First-principles data

Compound & Symmetry & System & Functional & Result & experiment \\
\hline
Rb2KH3 & Immm & - & r2SCAN+rVV10 & hole effective mass along [100] 1.2 m_e; mh* along b 1.2 m_e; effective hole mass along the crystallographic c axis 1.5 m_e & - \\
Hg4AsI5 & Cmce, #64 & - & r2SCAN with spin–orbit coupling & valence-band spin splitting Δv 0.00 meV; linear spin-splitting coefficient for holes 0.00 eV Å; spin-splitting energy ΔE (CB) 0.00 meV; spin-splitting parameter α of the conduction band 0.00 eV Å & - \\
NaI3O8 & P-4, #81 & - & r2SCAN & effective mass of electrons in the (001) plane 1.7 m_e; c-axis electron effective mass 1.2 m_e & - \\
Ti6CrSn2 & P-62m & 119Sn Mössbauer spectrum & r2SCAN & Sn isomer shift relative to CaSnO3 or SnO2 1.74 mm/s; Mössbauer quadrupole splitting of tin -1.67 mm/s; principal component of the electric field gradient at the tin site 20.1 ×10²¹ V/m²; Sn quadrupolar asymmetry parameter ηQ 0.03 & - \\
radium iridium bromide (Ra5IrBr5) & C2/m, #12 & - & r2SCAN+rVV10 & first-neighbor distance r(Ra–Ir) 2.96 angstrom; first-neighbor distance r(Ra–Br) 3.36 angstrom & - \\
C12H4CoS12 & P-1, #2 & - & r2SCAN+rVV10 & plasma frequency ωp 0.37 eV; √⟨v_F²⟩ 1.31 ×10⁵ m/s; product of electrical resistivity ρ and carrier mean free path λ 527 ×10⁻¹⁶ Ω m²; min. plasma freq. 0.15 eV; largest principal value of ωp 0.48 eV; product of resistivity and electron mean free path along the most favourable axis 336 ×10⁻¹⁶ Ω m² & - \\
nickel palladium arsenide (NiPd3As2) & Ibam, #72 & - & r2SCAN & ε2 at 3 eV excluding the intraband (Drude) term 13; ε2 at 5 eV excluding the intraband (Drude) term 6.1 & - \\
Rb2KPuBr6 & P21/c & - & r2SCAN+rVV10 shifted to the HSE06 gap & refractive index n (λ → ∞) 1.64; ε_inf 2.69; refractive index at 589 nm 1.66; birefringence in the long-wavelength limit 0.009; birefringence Δn at 589 nm 0.010; Abbe number 46 & - \\
Ni2PdGa2 intermetallic & P4/mbm, #127 & - & r2SCAN & first-neighbor distance r(Ni–Ga) 2.41 angstrom; first-neighbor distance r(Pd–Ga) 2.59 angstrom & - \\
L12 YbPd3 & - & - & r2SCAN & ε2 at 3 eV excluding the intraband (Drude) term 17; ε2 at 5 eV excluding the intraband (Drude) term 11 & - \\
Ni2P3O10 & P21/m, #11 & - & r2SCAN+U & formation energy per atom -2.04 eV/atom & - \\
NbTe2 (niobium(IV) telluride) & P63/mmc, #194 & - & r2SCAN+rVV10 & maximum spin moment within an atomic sphere 0.54 Bohr magnetons; mean spin splitting ⟨ΔEs⟩ of the filled bands (topmost 1 eV) 0.002 eV; average spin splitting within 1 eV above the conduction band minimum 0.00 eV; maximal spin polarization P of the charge current 0.0 %; energy change from the most favourable altermagnetic order to the most favourable competing order -0.5 meV per magnetic atom & - \\
Cr4O3F9 & P1, #1 & - & r2SCAN+U & average electron effective mass 8.70 m_e & - \\
MgCdSe2 & I-42d & - & r2SCAN+rVV10 & K/G 3.32; longitudinal acoustic velocity 4.03 km s⁻¹; shear wave velocity 1.87 km s⁻¹; Debye sound velocity vD 2.10 km s⁻¹; θD 208 K; minimum lattice thermal conductivity κ_min 0.48 W m⁻¹ K⁻¹ & - \\
ThSi2-type barium digermanide & I41/amd, #141 & - & r2SCAN & calculated Eg 0.00 eV & BaGe2 (orthorhombic, Pnma): band gap = 1.0 eV \\
calcium manganese nitride (Ca2MnN3) & P-1, #2 & - & r2SCAN & first-neighbor distance r(Mn–N) 1.70 angstrom; first-neighbor distance r(Ca–N) 2.39 angstrom & - \\